Calculated properties

GaInS2, 2D sheet, uniaxial strain of -0.5% parallel to the shortest primitive vector by PBE (remark: doubtful) → smallest first-neighbour distance of gallium 2.334 Å